Relaxed structures from a DFT study of interstitial H in amorphous SnO2

They can include metastable forms and reference structures, such as a clean host or a free molecule. Learned potentials proposed many of the starting structures, and made any amorphous part.

A periodic cell (1 H, 104 O and 52 Sn atoms, charge -1), relaxed in HSE06:
157
Lattice="12.5653 0 0 0 12.5653 0 0 0 12.5653" pbc="T T T"
O 12.561 0.948 0.047
O 7.319 5.609 0.04
O 12.019 8.282 0.002
O 10.8 10.591 0.022
Sn 4.635 12.029 0.03
Sn 4.545 8.111 0.059
O 9.05 8.099 0.118
Sn 8.118 2.295 0.283
O 6.451 8.796 0.266
Sn 1.032 7.053 0.469
Sn 1.968 1.333 0.573
O 3.834 10.061 0.649
O 1.849 3.372 0.734
O 9.523 0.777 0.761
Sn 0.06 10.061 0.903
O 8.3 10.868 0.961
O 3.893 1.294 1.159
Sn 10.393 4.653 1.187
O 12.244 5.755 1.446
O 2.29 5.806 1.645
O 6.974 1.296 1.655
O 8.517 3.776 1.686
Sn 7.931 8.848 1.659
Sn 11.353 1.127 1.754
O 11.633 3.26 1.837
O 1.318 8.69 1.757
O 5.385 11.896 1.875
O 5.448 4.864 1.978
O 4.208 7.88 2.114
Sn 0.872 4.355 2.156
Sn 7.379 5.356 2.178
O 2.101 11.248 2.324
Sn 7.452 12.021 2.331
O 1.095 1.25 2.426
O 9.555 6.056 2.365
Sn 3.062 9.532 2.536
O 11.946 10.96 2.538
Sn 4.014 5.982 2.716
O 7.135 7.278 2.739
Sn 4.978 1.1 2.807
O 9.701 8.877 2.771
O 7.084 10.102 3.033
O 9.176 12.085 3.478
Sn 10.461 10.53 3.743
Sn 10.376 7.163 3.84
Sn 1.701 12.513 3.757
H 12.117 1.911 3.877
O 5.491 2.58 3.932
O 12.317 7.109 3.892
O 0.917 3.709 3.955
O 6.424 12.497 4.109
O 3.474 0.701 4.205
O 7.665 5.122 4.225
O 2.616 5.672 4.187
O 4.171 10.369 4.224
O 8.423 2.311 4.279
O 2.414 8.583 4.308
O 5.082 5.851 4.529
O 11.488 2.072 4.59
O 10.514 4.87 4.784
Sn 6.194 10.292 4.787
Sn 9.738 0.962 4.909
Sn 6.85 6.775 5.044
Sn 1.33 7.083 5.116
O 10.792 9.152 5.119
O 1.139 11.048 5.073
O 8.893 7.308 5.22
O 11.049 12.005 5.163
Sn 6.633 1.669 5.303
Sn 12.16 3.885 5.37
O 6.002 8.454 5.41
Sn 8.829 4.037 5.47
O 1.274 0.95 5.675
Sn 2.771 10.017 5.736
O 8.141 10.275 5.717
Sn 3.803 4.943 5.768
O 0.303 5.685 6.148
O 2.908 3.236 6.153
O 8.197 0.536 6.266
Sn 3.296 1.249 6.264
O 7.072 3.39 6.279
O 9.928 2.508 6.395
Sn 9.362 8.84 6.516
Sn 0.018 12.183 6.458
O 5.211 1.305 6.577
O 2.819 6.495 6.57
O 1.313 8.628 6.646
O 5.933 11.162 6.556
O 3.224 11.767 6.854
O 6.497 6.183 6.978
O 12.503 3.352 7.209
O 3.869 9.286 7.248
O 8.857 4.929 7.336
O 4.714 4.576 7.514
O 10.932 7.776 7.507
Sn 7.746 11.502 7.456
O 11.243 0.423 7.731
O 12.273 10.653 7.664
O 8.305 7.756 7.925
O 9.396 10.309 7.883
Sn 6.852 4.198 8.082
Sn 0.479 5.048 8.065
Sn 2.84 7.742 8.144
Sn 4.739 10.95 8.15
Sn 9.59 1.727 8.164
Sn 0.016 8.734 8.315
O 3.101 1.604 8.386
Sn 9.716 6.398 8.477
O 0.977 6.909 8.626
Sn 6.324 7.421 8.592
Sn 3.735 3.462 8.79
O 6.267 9.611 8.814
O 6.283 12.271 8.785
O 8.937 12.523 8.794
O 7.94 2.546 8.883
Sn 10.74 11.37 8.938
O 11.332 5.282 9.042
O 4.424 7.135 9.031
O 5.586 2.832 9.081
O 1.921 4.255 9.168
O 1.831 9.127 9.284
O 0.855 0.31 9.582
O 10.738 2.425 9.593
O 6.39 5.414 9.617
O 3.446 11.235 9.675
O 11.481 9.652 9.798
Sn 6.496 1.343 10.049
O 8.91 5.155 9.955
Sn 2.799 0.531 10.087
O 9.91 7.523 10.218
O 7.117 7.726 10.464
Sn 10.61 4.191 10.628
O 10.792 12.436 10.648
Sn 12.203 1.395 10.658
O 3.873 4.078 10.772
O 8.745 10.273 10.826
O 4.719 0.866 10.915
O 4.589 9.184 10.903
Sn 6.69 9.667 10.9
Sn 2.595 9.785 11.045
O 12.447 3.399 11.072
O 2.079 2.077 11.175
O 7.973 0.859 11.331
Sn 1.859 4.102 11.313
Sn 8.566 6.577 11.421
Sn 10.465 8.98 11.443
Sn 5.688 4.816 11.451
O 1.048 5.822 11.506
O 6.226 11.411 11.63
O 6.599 3.04 11.692
O 0.957 10.511 11.802
O 2.553 8.015 12.034
Sn 9.246 11.876 11.972
O 2.712 12.288 12.038
O 10.354 5.669 12.056
O 9.846 3.162 12.181
O 4.626 6.199 12.293

A periodic cell (1 H, 104 O and 52 Sn atoms, charge -1), relaxed in r2SCAN:
157
Lattice="12.5653 0 0 0 12.5653 0 0 0 12.5653" pbc="T T T"
O 7.401 5.568 0.048
Sn 4.639 12.055 0.027
O 0 0.907 0.056
Sn 4.566 8.093 0.127
O 12.033 8.297 0.136
O 9.079 8.088 0.16
O 10.859 10.578 0.155
O 6.482 8.804 0.307
Sn 8.215 2.299 0.376
Sn 1.98 1.387 0.503
Sn 1.026 7.04 0.522
O 1.704 3.38 0.651
O 3.861 10.064 0.703
O 9.753 0.773 0.989
Sn 0.158 10.143 1.018
O 8.301 10.891 1.005
O 3.891 1.311 1.107
Sn 10.536 4.668 1.217
O 2.338 5.798 1.527
O 12.35 5.666 1.574
O 7.028 1.289 1.667
Sn 7.959 8.846 1.704
Sn 11.527 1.244 1.827
O 11.743 3.232 1.845
O 8.661 3.761 1.752
O 1.329 8.687 1.841
O 5.589 4.801 1.88
O 5.342 11.937 1.91
Sn 7.482 5.351 2.187
O 4.207 7.775 2.158
O 9.587 6.095 2.325
O 2.01 11.191 2.315
O 1.021 1.247 2.368
Sn 1.111 4.307 2.371
Sn 7.395 12.008 2.385
Sn 4.002 5.723 2.645
Sn 3.114 9.493 2.581
O 11.911 11.289 2.572
Sn 4.87 1.138 2.829
O 7.167 7.268 2.789
O 9.742 8.906 2.79
O 3.064 3.635 2.889
O 7.023 10.07 3.044
O 9.125 12.013 3.505
Sn 1.515 12.472 3.744
O 11.286 1.455 3.784
H 3.05 3.332 3.825
O 12.32 7.227 3.832
Sn 10.477 10.536 3.806
Sn 10.381 7.135 3.876
O 5.471 2.565 3.965
O 3.337 0.657 4.153
O 7.672 5.08 4.242
O 2.425 5.731 4.181
O 4.18 10.4 4.248
O 6.399 12.465 4.169
O 8.358 2.275 4.286
O 2.429 8.642 4.356
O 5.021 5.792 4.479
O 10.556 4.853 4.696
Sn 6.188 10.267 4.834
Sn 9.709 0.907 4.854
Sn 6.816 6.73 5.036
Sn 12.419 3.971 5.058
Sn 1.285 7.184 5.119
O 10.809 9.107 5.149
O 1.053 11.007 5.098
O 8.872 7.286 5.242
Sn 6.613 1.644 5.339
Sn 8.9 3.989 5.446
O 10.892 11.869 5.375
O 5.989 8.417 5.484
O 1.155 0.954 5.637
O 2.812 3.206 5.614
Sn 3.725 4.965 5.752
Sn 2.762 10.065 5.78
O 8.129 10.267 5.75
O 0.233 5.77 6.088
Sn 3.222 1.278 6.212
O 10.095 2.435 6.272
O 7.129 3.343 6.31
O 8.211 0.557 6.363
Sn 9.353 8.821 6.538
Sn 12.533 12.149 6.509
O 5.135 1.323 6.582
O 2.796 6.509 6.589
O 5.919 11.192 6.585
O 1.317 8.667 6.692
O 3.166 11.803 6.88
O 0.054 3.364 6.951
O 6.442 6.101 6.988
O 8.902 4.877 7.326
O 3.88 9.303 7.284
O 4.607 4.406 7.443
O 10.928 7.764 7.523
Sn 7.745 11.476 7.52
O 12.235 10.617 7.724
O 11.262 0.411 7.83
O 8.286 7.699 7.935
Sn 0.47 5.024 7.969
O 9.371 10.252 7.954
Sn 9.591 1.683 8.074
Sn 6.868 4.172 8.088
Sn 2.834 7.744 8.173
Sn 4.753 10.958 8.188
O 3.038 1.669 8.335
Sn 0.006 8.713 8.373
Sn 9.736 6.367 8.477
O 0.959 6.883 8.62
Sn 6.325 7.388 8.618
O 6.311 9.63 8.837
O 6.294 12.3 8.828
O 7.984 2.522 8.91
Sn 3.757 3.459 8.93
O 8.941 12.506 8.865
O 11.339 5.212 8.995
Sn 10.707 11.335 9.017
O 5.619 2.823 9.134
O 4.419 7.103 9.055
O 1.911 4.28 9.157
O 1.832 9.111 9.337
O 10.739 2.405 9.531
O 0.853 0.256 9.572
O 6.364 5.388 9.627
O 3.457 11.228 9.695
O 11.516 9.646 9.884
Sn 2.799 0.529 10.043
O 8.903 5.143 9.958
Sn 6.58 1.342 10.135
O 9.962 7.52 10.236
O 7.138 7.718 10.494
Sn 12.202 1.385 10.63
Sn 10.597 4.149 10.607
O 10.83 12.416 10.726
O 4.731 0.894 10.913
O 3.864 4.086 10.867
O 4.619 9.181 10.948
Sn 6.737 9.674 10.943
O 8.825 10.287 10.902
O 12.434 3.384 11.043
O 2.068 2.097 11.094
Sn 2.611 9.773 11.094
Sn 1.79 4.165 11.314
Sn 8.617 6.58 11.435
O 8.099 0.837 11.47
Sn 5.738 4.785 11.524
O 0.951 5.888 11.476
Sn 10.524 8.966 11.527
O 6.253 11.444 11.639
O 6.68 2.997 11.713
O 0.952 10.496 11.832
O 2.705 12.289 12.015
O 10.417 5.642 12.055
O 2.568 8.006 12.088
Sn 9.364 11.879 12.112
O 9.926 3.101 12.195
O 4.66 6.194 12.288

A periodic cell (1 H, 104 O and 52 Sn atoms, charge -1), relaxed in HSE06:
157
Lattice="12.5653 0 0 0 12.5653 0 0 0 12.5653" pbc="T T T"
O 0.008 0.941 0.036
O 7.399 5.575 0.044
Sn 4.64 12.034 0.025
Sn 4.557 8.097 0.148
O 12.037 8.288 0.105
O 10.86 10.571 0.118
O 9.08 8.089 0.159
O 6.478 8.795 0.304
Sn 8.223 2.302 0.351
Sn 1.987 1.387 0.498
Sn 1.033 7.034 0.519
O 1.693 3.375 0.656
O 3.873 10.056 0.746
O 9.788 0.764 0.946
Sn 0.132 10.098 1.01
O 8.311 10.892 1.005
O 3.87 1.28 1.142
Sn 10.531 4.69 1.235
O 7.098 1.278 1.65
O 12.355 5.674 1.569
O 2.335 5.806 1.552
O 8.653 3.791 1.715
Sn 7.952 8.851 1.697
Sn 11.527 1.283 1.789
O 1.319 8.673 1.837
O 11.735 3.256 1.854
O 5.575 4.855 1.905
O 5.374 11.953 1.883
Sn 7.472 5.359 2.188
O 4.187 7.77 2.17
O 1.004 1.203 2.347
Sn 1.105 4.32 2.358
O 9.601 6.09 2.357
O 2.019 11.178 2.36
Sn 7.409 12.011 2.379
Sn 3.095 9.485 2.589
O 11.91 11.184 2.572
Sn 3.987 5.735 2.683
O 7.193 7.27 2.775
O 9.723 8.91 2.796
Sn 4.847 1.083 2.853
O 3.029 3.667 2.916
O 7.028 10.079 3.038
O 9.123 12.004 3.51
O 11.269 1.407 3.734
H 3.015 3.352 3.844
Sn 10.468 10.535 3.806
Sn 1.511 12.47 3.751
O 5.49 2.535 3.914
Sn 10.357 7.175 3.881
O 12.291 7.218 3.877
O 6.39 12.466 4.15
O 3.324 0.648 4.165
O 7.678 5.089 4.245
O 2.433 5.766 4.214
O 8.373 2.293 4.29
O 4.189 10.376 4.257
O 2.403 8.666 4.366
O 5.017 5.777 4.508
O 10.547 4.844 4.731
Sn 9.707 0.911 4.835
Sn 6.192 10.252 4.826
Sn 12.424 4.054 5.054
Sn 6.814 6.711 5.057
Sn 1.279 7.206 5.131
O 1.063 11.022 5.116
O 10.767 9.116 5.152
Sn 6.618 1.655 5.309
O 8.866 7.287 5.253
O 10.893 11.882 5.365
Sn 8.899 3.987 5.459
O 6 8.404 5.45
O 1.163 0.939 5.648
O 2.845 3.202 5.616
Sn 3.712 4.975 5.774
Sn 2.771 10.082 5.779
O 8.12 10.254 5.752
O 0.237 5.809 6.114
Sn 3.228 1.276 6.22
O 8.191 0.549 6.305
O 10.077 2.414 6.278
O 7.127 3.345 6.302
O 5.142 1.32 6.537
Sn 12.522 12.149 6.5
O 2.787 6.511 6.611
Sn 9.333 8.816 6.552
O 5.925 11.153 6.59
O 1.313 8.673 6.699
O 0.061 3.411 6.925
O 3.193 11.806 6.872
O 6.449 6.104 7.003
O 8.892 4.875 7.337
O 3.859 9.312 7.285
O 4.601 4.408 7.451
O 10.911 7.774 7.543
Sn 7.748 11.505 7.477
O 12.231 10.623 7.72
O 11.283 0.412 7.839
O 8.284 7.69 7.946
O 9.348 10.263 7.945
Sn 0.471 5.037 7.982
Sn 9.61 1.695 8.08
Sn 6.867 4.163 8.08
Sn 2.829 7.753 8.173
Sn 4.763 10.942 8.194
O 3.066 1.67 8.346
Sn 0.001 8.717 8.364
Sn 9.731 6.362 8.488
O 0.954 6.896 8.622
Sn 6.325 7.376 8.636
O 6.309 12.287 8.814
O 8.952 12.517 8.811
O 7.98 2.51 8.884
Sn 3.763 3.463 8.934
O 6.27 9.596 8.868
O 11.337 5.21 8.997
O 4.418 7.122 9.039
Sn 10.697 11.332 8.994
O 5.624 2.821 9.129
O 1.915 4.278 9.151
O 1.825 9.105 9.341
O 10.732 2.409 9.543
O 0.876 0.293 9.599
O 6.379 5.379 9.617
O 3.455 11.232 9.683
O 11.495 9.644 9.863
O 8.924 5.145 9.975
Sn 2.82 0.534 10.053
Sn 6.583 1.338 10.118
O 9.96 7.508 10.248
O 7.147 7.711 10.496
Sn 12.183 1.375 10.623
Sn 10.613 4.153 10.621
O 10.815 12.409 10.699
O 4.755 0.875 10.912
O 3.875 4.112 10.85
Sn 6.724 9.656 10.947
O 8.807 10.279 10.908
O 12.452 3.368 11.011
O 4.593 9.191 10.982
O 2.136 2.11 11.114
Sn 2.603 9.758 11.089
Sn 1.802 4.147 11.31
Sn 8.62 6.577 11.444
O 8.092 0.832 11.451
Sn 5.749 4.797 11.508
O 0.982 5.866 11.495
Sn 10.513 8.965 11.512
O 6.239 11.415 11.642
O 6.689 3.013 11.704
O 0.984 10.497 11.87
O 2.725 12.295 12.013
O 10.412 5.63 12.067
O 2.565 8.012 12.105
Sn 9.357 11.869 12.1
O 9.938 3.097 12.192
O 4.69 6.218 12.258

A periodic cell (104 O and 52 Sn atoms), relaxed in r2SCAN:
156
Lattice="12.5653 0 0 0 12.5653 0 0 0 12.5653" pbc="T T T"
O 7.371 5.594 0.017
Sn 4.589 8.137 0.128
O 9.064 8.113 0.144
O 12.09 8.374 0.05
Sn 4.695 11.994 0.067
O 0.07 0.976 0.153
O 4.698 6.075 0.179
O 6.496 8.807 0.243
O 10.884 10.61 0.157
Sn 8.235 2.363 0.364
Sn 1.01 7.099 0.532
Sn 2.066 1.532 0.614
O 1.948 3.571 0.68
O 3.857 10.05 0.668
Sn 0.235 10.307 0.913
O 9.781 0.881 1.031
O 8.247 11.045 1.038
O 3.974 1.679 1.231
Sn 10.603 4.659 1.168
O 12.349 5.699 1.48
Sn 7.92 8.968 1.649
O 6.922 1.629 1.816
O 11.842 3.246 1.839
O 8.774 3.784 1.755
O 1.284 8.791 1.786
Sn 11.589 1.226 1.945
O 5.809 4.452 1.932
O 5.345 12.009 1.871
O 2.245 6.086 1.96
Sn 7.658 5.404 2.143
O 4.308 7.871 2.145
Sn 1.116 4.385 2.269
Sn 4.228 5.816 2.326
O 9.65 6.141 2.29
O 1.972 11.22 2.294
Sn 7.224 12.166 2.418
O 1.088 1.332 2.471
Sn 5.073 2.61 2.52
O 11.845 11.545 2.469
Sn 3.069 9.494 2.567
O 7.143 7.276 2.683
O 9.742 9.028 2.665
O 7.026 10.125 3.041
O 3.451 4.062 3.166
O 9.093 12.146 3.44
O 12.291 7.204 3.733
Sn 10.442 10.664 3.687
Sn 10.354 7.34 3.771
Sn 1.756 12.529 3.784
O 11.243 1.747 3.952
O 0.952 4.132 4.169
O 7.581 5.105 4.204
O 4.089 10.368 4.216
O 8.2 2.218 4.337
O 4.927 5.936 4.307
O 2.375 8.443 4.305
O 6.485 12.402 4.309
O 3.427 0.769 4.354
O 5.356 2.845 4.447
O 10.402 4.592 4.537
Sn 6.168 10.342 4.822
Sn 9.621 0.922 4.896
Sn 6.757 6.8 4.957
O 10.779 9.176 5.014
O 1.09 10.982 5.028
Sn 11.944 3.526 5.183
Sn 1.088 7.047 5.154
O 8.87 7.337 5.152
Sn 3.992 4.428 5.346
O 10.885 11.913 5.277
Sn 8.743 3.98 5.438
O 5.953 8.482 5.417
Sn 6.53 1.509 5.479
O 1.095 0.919 5.675
Sn 2.717 9.932 5.713
O 8.111 10.283 5.785
O 12.458 5.717 6.085
O 2.697 6.147 6.154
Sn 3.182 1.103 6.337
O 10.051 2.443 6.296
O 2.85 3.129 6.353
O 7.143 3.232 6.409
O 8.232 0.538 6.473
Sn 9.375 8.854 6.501
Sn 12.511 12.069 6.454
O 1.296 8.534 6.629
O 5.88 11.178 6.617
O 5.106 1.256 6.766
O 6.535 6.179 6.898
O 3.095 11.648 6.929
O 12.546 3.184 7.011
O 3.866 9.189 7.198
O 4.811 4.477 7.264
O 8.892 4.88 7.305
O 10.956 7.803 7.491
Sn 7.721 11.425 7.592
O 12.27 10.564 7.699
O 11.233 0.346 7.8
Sn 0.456 4.921 7.832
Sn 2.853 7.512 7.877
O 8.335 7.734 7.907
O 9.414 10.26 7.949
Sn 9.572 1.637 8.127
Sn 6.849 4.173 8.11
Sn 4.68 10.906 8.179
Sn 9.763 6.377 8.431
Sn 0.051 8.662 8.378
O 3.071 1.504 8.454
Sn 3.716 3.42 8.545
O 1.036 6.759 8.487
Sn 6.344 7.41 8.524
O 6.311 9.612 8.779
O 4.418 7.015 8.876
O 6.265 12.263 8.864
O 7.966 2.502 8.976
O 1.9 4.188 9.045
O 11.376 5.225 8.955
Sn 10.738 11.328 9.045
O 8.931 12.469 8.953
O 5.556 2.866 9.153
O 1.909 8.96 9.208
O 10.772 2.402 9.532
O 6.396 5.439 9.619
O 0.863 0.269 9.716
O 3.468 11.197 9.787
O 8.927 5.158 9.922
O 11.573 9.648 9.891
Sn 6.535 1.343 10.13
Sn 2.809 0.525 10.205
O 9.974 7.539 10.21
O 7.145 7.712 10.434
Sn 10.629 4.176 10.561
Sn 12.207 1.412 10.731
O 3.872 4.265 10.668
O 10.834 12.445 10.768
O 4.65 9.025 10.876
Sn 6.774 9.653 10.877
O 8.859 10.304 10.931
O 4.754 0.886 11.015
Sn 2.639 9.619 10.95
O 12.464 3.426 11.08
O 2.122 2.161 11.186
Sn 1.859 4.195 11.181
Sn 5.686 4.781 11.441
Sn 8.623 6.59 11.398
O 1.043 5.904 11.512
Sn 10.523 8.984 11.517
O 6.224 11.383 11.541
O 8.024 0.84 11.572
O 6.664 3.035 11.717
O 1.097 10.541 11.73
O 10.416 5.665 12.029
O 2.616 7.945 12.103
O 9.949 3.132 12.154
Sn 9.371 11.93 12.154
O 2.76 12.429 12.243
